Calculated properties

| compound | space group | system | functional | remark | highest-frequency Γ mode without LO–TO splitting [cm-1] |
|---|---|---|---|---|---|
| rhombohedral chromium hexafluoride | R3̄ | at p = 4 GPa | rVV10 | without LO-TO splitting | 680 |
| rhombohedral In₃Al₂P₃Sb₂ | R3m | - | r2SCAN meta-GGA | without LO-TO splitting | 429 |
| Sr4SSe3 | R-3m | - | r2SCAN+D3(BJ) | without LO-TO splitting | 246 |
| monoclinic La₂AgP₂O | C2/m | - | MACE-MPA-0 (machine-learned potential) | without LO-TO splitting | 429 |
| trigonal Ti₂CuAl₉ | P3̄m1 | - | DFT (PBEsol) | without LO-TO splitting | 375 |
| tetragonal ScRhPtIn | I4̄m2 | - | DFT (PBEsol) | without LO-TO splitting | 257 |
| hexagonal KScO₂ | P6₃/mmc | - | r2SCAN meta-GGA | without LO-TO splitting | 614 |
| tetragonal Na₂HgSe₂ | I4/mmm | ε_biax = +1.6% in the (001) plane | r2SCAN meta-GGA | without LO-TO splitting | 257 |